Computed values

Within LAK ΔSCF on r2SCAN geometries, an In atom (neighbours O at 2.08, 2.12, 2.19, 2.28, 2.37 and 2.37 Å; nearest metal Zn at 3.13 Å; 2.61 Å from the defect) at interstitial H (charge +1; as a hydroxyl; nearest metals In at 2.6 Å, In at 2.6 Å, Zn at 2.8 Å, In at 2.8 Å and Zn at 3.0 Å) in low-density amorphous InGaZnO4 (4.75 g/cm³) (remark: not checked against measurements; a learned potential made the glass; without the cell's charged background, about 0.2 eV higher per unit of positive charge) is found to have an In 3d core-level shift (CLS) from the mean In binding energy in the pristine film of 0.50 eV.

a free-standing (101) film of 6 cation layers cut from rutile (P42/mnm) TiO2 (at -2% biaxial strain, bare) was studied in PBEsol on r2SCAN+rVV10 geometries (remark: not checked against measurements; these methods wrongly put other TiO2 phases below rutile), where its energy relative to the bulk rutile (P42/mnm) phase without strain equals 318.7 meV per cation and its energy of the equally strained crystal that it was cut from relative to the bulk rutile (P42/mnm) phase without strain equals 32.4 meV per cation.

Within r2SCAN+rVV10, the etch step *Hf + *OH + HBr(g) → *Hf-Br + H2O(g) (HBr turning OH into H2O) on aminated monoclinic HfO2 (001), bearing 3.8 bridging NH2 per nm² and 3.8 bridging OH per nm² (A = 1.06 nm² per surface cell) (remark: not checked against measurements; the surface is metastable, as it has a lower form) is found to have an E_ads before reaction (negative = bound) of -0.33 eV.

Sn on P's site in zinc-blende AlP in F-43m was studied in DFT (r2SCAN) (remark: the spin is unsure), where its no. of unpaired electrons for defect charge 0 equals 1, its no. of unpaired electrons for defect charge -1 equals 0.0 and its m_loc(Sn), q = 0, PAW-sphere projection equals 0.25 μ_B.

Within LAK on r2SCAN geometries, an O atom (neighbours Ga at 1.84 Å (which has 3 O), Ga at 1.93 Å (5 O), In at 2.14 Å (5 O); 5.65 Å from the defect) at an O vacancy holding one H (charge 0; as H on metal; the missing O was bonded to 1 Ga and 3 Zn; nearest metals Ga at 1.8 Å, Zn at 2.0 Å, Zn at 2.0 Å, Zn at 2.6 Å and In at 3.3 Å) in non-crystalline In–Ga–Zn oxide with [In]:[Ga]:[Zn] = 1:3:6 (remark: a learned potential made the glass; this form is never the stable one in HSE06) is found to have an atomic s spin population ρ_s in the PAW sphere of 0.006 electrons and an atomic p spin population (PAW sphere) of 0.081 electrons.

Si–O bond cleavage in Si(OSiH3)(OH)2-OH (a cluster model of SiO2) by H3PO4 in aqueous solution (extra explicit waters: 3, etchant: 1 M, mechanism: associative) was studied in ωB97M-V/SMD//B3LYP-D4 (remark: this method missed its lab check), where its ΔE_el(separated reactants → reactant complex) equals -53.9 kJ mol⁻¹, its electronic energy of TS1 (Si–O bond formation and H transfer) relative to the separated reactants equals -1.4 kJ mol⁻¹, its electronic energy ΔE of the addition intermediate referenced to the free reactants equals -22.8 kJ mol⁻¹, its electronic energy of TS2 (Si-O bond cleavage) relative to the separated reactants equals -19.1 kJ mol⁻¹ and its electronic energy of the product complex relative to the isolated reactants equals -59.1 kJ mol⁻¹.

The etch step (*O)2SiF2 + MeOH(g) → (*O)SiF2(OCH3) + *OH (MeOH breaking the Si-O back bond; once the site has reacted with 1 HF) on amorphous SiO2 with a surface OH density of 4.1 nm⁻² (fourfold-coordinated Si, initially 1.57/1.58 Å from its F neighbors and 1.59/1.61 Å from its O neighbors, 1.61 Å bond dissociates, 1.45 nm² simulation cell) was studied in transition-state theory on rev-vdW-DF2//r2SCAN+rVV10 (remark: r2SCAN+rVV10 missed its lab check on barriers; a higher saddle may lie on the way; one patch of a glass that a learned potential made; one site of one small amorphous model; the surface is metastable, as it has a lower form), where its log10 of the forward rate per vacant site (s⁻¹) from the gas at a reactant partial pressure of 1 Torr and 250 °C equals -4.6, its log10 of the forward rate per vacant site (s⁻¹) from the gas at a reactant partial pressure of 1 Torr and 600 °C equals -2.0, its common logarithm of the rate coefficient in s⁻¹ for crossing the barrier from the adsorbed state at 25 °C equals -11.5, its common logarithm of the rate coefficient in s⁻¹ for crossing the barrier from the adsorbed state at 250 °C equals -1.5 and its common logarithm of the rate coefficient in s⁻¹ for crossing the barrier from the adsorbed state at 600 °C equals 3.8.

Within DFT (r2SCAN), the 12 non-hydroxyl O atoms (those within 4 Å of the defect) at interstitial H (charge -1; as a hydroxyl; nearest metals Ga at 2.7 Å, Zn at 2.7 Å, In at 2.9 Å, In at 2.9 Å and In at 3.1 Å) in non-crystalline In–Ga–Zn oxide with [In]:[Ga]:[Zn] = 2:2:1 (remark: not checked against measurements; a learned potential made the glass; metals trap two of the electrons, and in HSE06 such forms are almost never as stable as charge +1; without the cell's charged background, about 0.2 eV higher per unit of positive charge) is found to have an initial-state contribution to the mean oxygen 1s binding-energy shift from the same atoms in the absence of the defect of -0.01 eV.

CH2N* dissociation to HCN* + H* at the (0001) surface of ruthenium was studied in RPBE//rev-vdW-DF2 (remark: not checked against measurements), where its ΔE_rxn (species adsorbed separately) equals 0.23 eV.

Within r2SCAN + Boltzmann transport with electron-phonon scattering, B2 nickel monoaluminide in Pm-3m (remark: this method missed its lab check) is found to have a phonon-limited electrical resistivity at 295 K of 5.29 μΩ·cm and a λ_mfp at 295 K, from ρλ/ρ_e-ph of 13.8 nm.

GaN (gallium nitride) in P63mc (B4 structure, fully relaxed (pure) shear in the (0001)[2-1-10] system) was studied in DFT (r2SCAN), where its minimum phonon frequency over q-points commensurate with a small supercell at a shear strain of 28% (excluding acoustic modes at Γ, imaginary given as negative) equals 2.04 THz.

Within r2SCAN+rVV10, the reaction Si-CH3 + NH3 → Si-NH2 + CH4 of one molecule with one Si-CH3 bond in hydrogenated amorphous silicon-carbon alloy (a-SiC:H) with 42 at.% H (model composition Si40C44H60) (at one 1.86 Å bond picked for a low product, with the attacked Si bonded to 4 C, and the leaving C to 3 H and 1 Si at angles of 107°, 113° and 114° to the bond, with the molecule beside it, before it reacts) (remark: the glass is a bond-switching model) is found to have an atoms-in-molecules (AIM) charge on the Si undergoing attack of 2.76 e, a Bader charge on the leaving C atom of -0.75 e, a Bader charge of the nitrogen from the molecule of -1.15 e and a partial charge (Bader) on the transferred H of 0.38 e.